Calculated properties

compound	case	method	remark	ΔBE(Mg 2p3/2) vs. the substrate peak [eV]	Mg 2p3/2 core-level shift excluding final-state screening, relative to the same line of the substrate [eV]	Mg 2p3/2 core-level shift from the substrate line (final-state part only) [eV]
hydroxylated MgO(111), with 13.1 bridging OH per nm²	surface Mg atom (bonded to 5 O, and to O of the adsorbate; 1.1 Å below the adsorbate-free surface's top heavy atom; one of 3 alike) beside reacted atomic O (turned into HO2 (with OH from the slab, on Mg)), coverage 1.09 per nm²	r²SCAN ΔSCF on r²SCAN+rVV10 geometries	other products may be lower	0.09	-0.08	0.17